First-principles data

[r²SCAN+rVV10] HfS2Cl2 in C2/m: cohesive energy Ec including the spin-orbit interaction = 4.63 eV per atom